DFT results

Q: What does r2SCAN meta-GGA give for AuSn2Sb (R-3m, rhombohedral)?
A: The volume is 25.8 Å³ per atom.

Task: estimate the r2SCAN+D4 result for InGaSSe (R3m, rhombohedral).
Answer: volume 25.3 Å³ per atom